Computed values

Within DFT-PBEsol, TiSiC$_2$ in P3m1, No. 156 is found to have a formation enthalpy of -0.11 eV/atom.
Sc4InN5 in Immm was studied in DFT (r2SCAN), where its calculated smallest valence-to-conduction band gap at the same k-point equals 1.206 eV.
B$_4$N$_3$As in Imm2, No. 44 was studied in GFN1-xTB (tight binding) (remark: doubtful: it relaxed to a cell whose proportions differ from the given one's by over 8%), where its volume equals 10.2 Å³/atom.
Within SevenNet-0 (machine-learned potential), InAlN2 in P3m1 is found to have a volume of 13.3 Å³/atom.
In the lab, unstrained MgSiO3 (enstatite, Pbca) shows a band gap of 8.8 eV (300 K, normal-incidence specular reflectance). magnesium metasilicate in R3c, No. 161 (ε$_{biax}$ = +2.4% in the (0001) plane, all other strains zero) was studied in DFT-PBE, where its calculated bandgap equals 4.37 eV.
Within PBE+SOC, AgBSi in P6$_3$/mmc, No. 194 is found to have a N(E) within ~0.2 eV of E$_F$ of 0.146 states/eV per atom.
Within GFN1-xTB (tight binding), Si$_2$CGe in Pmm2, No. 25 (under +2.25% shear between [100] and [001]) is found to have a N(E) within ~0.2 eV of E$_F$ of 0.108 states/eV per atom, an E(ε) − E(0) of 1.726 meV/atom and a shear stress τ of 1.474 GPa.
Within DFT-PBEsol, MgGaAlO$_4$ in R3m, No. 160 (at 6 GPa) is found to have a volume of 10.0 Å³/atom.
ordered W$_{0.5}$Mo$_{0.5}$N in P6$_3$/mmc, No. 194 (-1.5% [0001] uniaxial strain) was studied in WC, where its N(E) within ~0.2 eV of E$_F$ equals 0.346 states/eV per atom.
Within DFT-PBEsol, AlLuO3 in P3m1 (remark: without LO-TO splitting) is found to have a highest phonon wavenumber at q = 0 (without LO–TO splitting) of 747 cm^-1.
Within DFT (r2SCAN), Ti$_2$KCP in P4mm, No. 99 is found to have a formation enthalpy of -0.59 eV/atom.
Within WC, L12 AlCu$_3$ is found to have a N(E) within ~0.2 eV of E$_F$ of 0.304 states/eV per atom and a mean Fermi velocity ⟨v$_F$⟩ of 10.31 10⁵ m/s.